{"formula": "orthorhombic InAgAsCl", "sg": "I212121", "case": "+2% biaxial strain in the (001) plane, other dimensions held", "xc": "optB88-vdW", "calculated band-gap energy [eV]": 0.0}